First-principles data

Compound	Space group	System	Theory	Remark	Result
In₂PbGeTe₂	Cm	+3% biaxial strain in the (001) plane	r2SCAN+rVV10	-	calculated band gap 0.00 eV
K2Li2PtO4	C2/m	+1% uniaxial strain along [001]	r²SCAN	-	calculated band gap 1.67 eV
V₃Mo	Fm3̄m	-	PET-OMAD-S (machine-learned potential)	-	shear modulus (Hill average) 25.07 GPa; Young's modulus (Hill average) 71.97 GPa; elastic constant C11 265.6 GPa; elastic constant C12 146.7 GPa; elastic constant C44 12.82 GPa; Poisson's ratio (Hill average) 0.436
TiAs₂O₆F₂	P3̄m1	-	rVV10	-	highest zone-centre vibration of the computed cell 954.5 cm⁻¹
TaMoPt₂Al₄	Pmmm	-	vdW-DF2	-	volume 16.6 Å³/atom
Lu6In3PN2	C2/m	-	HSE06	-	calculated band gap 0.00 eV
TiNb₂VN₄	Pmm2	-	HISS	-	density of states within about 0.2 eV of the Fermi level 0.263 states/eV per atom
tin(II) oxide (SnO)	Pmn2₁	+2% biaxial strain in the (001) plane	LDA	doubtful: it relaxed to a cell whose proportions differ from the given one's by over 8%	energy relative to the unstrained cell 2.564 meV/atom; mean in-plane stress, positive in tension 1.276 GPa